Calculated properties

We ran RPBE on Mo substituting for Al at the Σ5 (310)[001] symmetric tilt grain boundary in θ-CuAl2 (with 1.1 solute atoms per square nanometre) (remark: not checked against measurements; may include another fault beside the boundary) and found that its most-stable-site segregation energy, bulk CuAl₂ same-site reference, negative when bound is -0.50 eV.